Computed values

With rev-vdW-DF2, we obtain for Rh(CH2CHCH2)(CO) adsorbed on Si-terminated MnP-type RhSi(011) (axes b < a < c) precovered with 15.2 Si per nm² (1.58 nm² cell) a shortest bond from adsorbate Rh to surface Si of 2.36 Å, a shortest bond from adsorbate C to surface Si of 1.92 Å, a longest Rh-C bond length within the adsorbate of 2.29 Å, a C-C bond length within the adsorbate of 1.54 Å and a C-O bond length within the adsorbate of 1.16 Å.